formula & symmetry & system & method & remark & result & measured \\
\hline
Ba$_{2}$H$_{3}$Br & P$\bar{3}$m1, #164 & - & PBEsol & - & computed smallest direct gap 2.405 eV & - \\
Li$_6$YLuBi$_4$ & C2/m & - & HISS & - & computed smallest direct gap 0.317 eV; hole mass (harmonic mean over directions) 0.167 m_e & - \\
Bi$_{2}$GeO$_{5}$ & Cmc2$_{1}$, #36 & - & vdW-DF-cx & - & computed smallest direct gap 2.612 eV & Bi2GeO5 (orthorhombic, Cmc21): optical gap = 3.35 eV (powder, nanostructure, from absorption edge near 370 nm, nanosheet microflowers, UV-vis diffuse reflectance) \\
PtSSe & P-3m1 & - & sX-LDA & doubtful: the gap is so narrow that the bands may be crossed or inverted & computed smallest direct gap 0.730 eV & - \\
Sb$_{2}$Ge$_{2}$O$_{7}$ & C2/m, #12 & pressure: 12 GPa & LDA & - & computed smallest direct gap 1.539 eV & - \\
W$_{5}$S$_{6}$Se$_{4}$ & Cm, #8 & - & HSE06+D3(BJ) & - & computed smallest direct gap 2.190 eV; hole mass (harmonic mean over directions) 0.670 m_e & - \\
ZnMgTe$_{2}$ & Pmc2$_{1}$, #26 & - & HSE06 & - & computed smallest direct gap 2.539 eV & - \\
Au$_{2}$ThRb$_{2}$S$_{4}$ & C2/m, #12 & - & mTASK & - & computed smallest direct gap 2.078 eV & - \\